Computed values

According to DFT (r2SCAN), In2HgNa (P4/mmm) has a cell volume per atom of 24.4 A^3/atom.